DFT results

Formula; Space group; Case; Functional; Remark; Phonon frequency (below which 50% of the heat is carried) [THz]; Phonon mean free path (below which 50% of the heat is carried) [nm]
3C-SiC; F-43m, No. 216; nickel dopant on a silicon site (Ni_{Si}), charge -1, 3 unpaired electrons, no free-carrier scattering, 1e20 defects/cm³, 300 K, relaxation-time approximation; HSE06 (partly with r2SCAN force constants) + T-matrix and Boltzmann transport; "the same calculation in r2SCAN missed its lab check on dopants that give free carriers; the defect's scattering is probably a little low; leaves out scattering by the defect's spin or reorientation; may not be converged in the phonon mesh; from a small supercell, whose images affect the defect strongly"; 2.8; 1100